PBEsol gives Nb2FeIr (P4/mmm) (remark: doubtful) a net magnetization of 0.28 μB per atom.
MACE-MPA-0 (machine-learned potential) predicts that CuInSb (I4mm) (remark: doubtful: the cell is unstable against strain in DFT) has a C11 of 53.32 GPa, a C12 of 43.90 GPa, a C13 of 28.44 GPa, a C33 of 45.17 GPa and a C44 of -24.13 GPa.